Simulation summary

hydroxylated monoclinic HfO2(001), with 7.6 bridging OH per nm², then modified (OH replaced by Br: 5.7 per nm²), recoil ejection of HfBr from the surface, HfBr (bridging ligands included) given a 15.82 eV kick normal to and out of the surface, 4 Hf-O, 1 Hf-Br and 1 Br-Hf bonds to the surface, Hf lying 2.67 Å below the top atom, 1.06 nm² lateral cell, 0 K, one MD run, desorbing fragment = kicked atoms with retained ligands, minus any that broke loose by r²SCAN molecular dynamics (remark: may be off, as the trajectory didn't conserve energy well) -> largest surface-ward force on the departing fragment 6.34 eV/Å, Δz of the departing fragment at the maximum restoring force 0.83 Å
H-terminated Si(111) (initially one H per surface Si) with 5.2 H atoms per nm² replaced by Br, recoil ejection of SiBr from the surface, kick along the outward normal to the group SiBr as a whole, which has 3 Si-Si bonds to the surface and whose Si lies 2.23 Å below the highest atom, 1.15 nm² cell at 0 K, one trajectory after a recoil of 16.42 eV, the departing fragment being the kicked atoms with any ligands that hung on them, less any that have broken away by r²SCAN molecular dynamics -> largest surface-ward force on the departing fragment 4.57 eV/Å, Δz of the departing fragment at the maximum restoring force 1.12 Å
initially clean Al(110) with 13.3 Cl atoms added per nm², recoil ejection of AlCl from the surface, kick along the outward normal to the group fragment of 1 Al and 1 Cl as a whole with ligands that it shared with its neighbours, which has 6 Al-Al and 1 Cl-Al bonds to the surface and whose Al lies 5.69 Å below the highest atom, 0.90 nm² cell at 0 K, one trajectory after a recoil of 6.039 eV, the departing fragment being the kicked atoms with any ligands that hung on them, less any that have broken away by r²SCAN molecular dynamics (remark: may be off, as the trajectory didn't conserve energy well) -> largest surface-ward force on the departing fragment 3.43 eV/Å, Δz of the departing fragment at the maximum restoring force 1.25 Å
monolayer of MoS2, then modified (S replaced by 2 O: 11.5 per nm²), recoil ejection of MoO4 from the surface, kick along the outward normal to the group MoO4 as a whole with ligands that it shared with its neighbours, which has 2 Mo-O and 3 O-Mo bonds to the surface and whose Mo lies 1.85 Å below the highest atom, 1.40 nm² cell at 0 K, one trajectory after a recoil of 24.06 eV, the departing fragment being the kicked atoms with any ligands that hung on them, less any that have broken away by r²SCAN molecular dynamics -> largest surface-ward force on the departing fragment 7.08 eV/Å, Δz of the departing fragment at the maximum restoring force 0.78 Å
initially bare W(110), then modified (added H: 10.6 per nm²), recoil ejection of WH from the surface, kick along the outward normal to the group WH as a whole with ligands that it shared with its neighbours, which has 10 W-W, 2 W-H and 2 H-W bonds to the surface and whose W lies 1.06 Å below the highest atom, 0.85 nm² cell at 0 K, one trajectory after a recoil of 11.46 eV, the departing fragment being the kicked atoms with any ligands that hung on them, less any that have broken away by r²SCAN molecular dynamics -> largest surface-ward force on the departing fragment 4.27 eV/Å, Δz of the departing fragment at the maximum restoring force 0.68 Å